Computed values

Crystal & Symmetry & System & Method & Work function [eV] \\
\hline
(110)-oriented tetragonal C2 Ta1 V1 surface & P4/mmm & thickness t = 8.6 Å & LDA & 4.02 \\